Simulation summary

* Ta3Cr (P4/mmm), (110) surface, 8.9 Å film: DFT (LDA) (remark: doubtful: it includes the strain energy of another functional's geometry) surface formation energy 2.7 J m⁻²
* TiPt2CuAl2(110) surface (#10), slab thickness = 7.5 Å: hybrid DFT (HSE06) (remark: doubtful: it includes the strain energy of another functional's geometry) surface formation energy 1.2 J m⁻²
* Sc2AsSe(11-20) surface (#166), slab thickness = 3.8 Å: r2SCAN+SOC (remark: doubtful: it includes the strain energy of another functional's geometry) surface formation energy 1.1 J m⁻²
* Ag2Te3(001) surface (#71), slab thickness = 14.9 Å: MS-B86bl (remark: doubtful: it includes the strain energy of another functional's geometry) surface formation energy 0.1 J m⁻²
* SrLaPt2As2(11-20) surface (#164), slab thickness = 4.3 Å: DFT (PBEsol) surface formation energy 1.0 J m⁻²
* BaLa2Pt (R-3m), (11-20) surface, 8.4 Å film: DFT (PBEsol) surface formation energy 0.8 J m⁻²
* MnCo4(110) surface (#87), slab thickness = 11.6 Å: DFT (PBEsol) (remark: doubtful) surface formation energy 3.3 J m⁻²
* CdHgS2(010) surface (#26), slab thickness = 7.2 Å: r2SCAN+rVV10 surface formation energy 0.3 J m⁻²